Task: estimate the DFT (r2SCAN) result for the (001) facet of AlTa3 in Cmcm (remark: on (001), next to Ta).
Answer: DFT-r2SCAN transition-state energy for bond cleavage in H2O -0.49 eV

Task: estimate the DFT (r2SCAN) result for the (10-11) surface of 9R-BaMnO3 in R-3m (remark: on (10−11), O next to Mn, H to Mn and O).
Answer: DFT-r2SCAN transition-state energy for bond cleavage in H2O -0.85 eV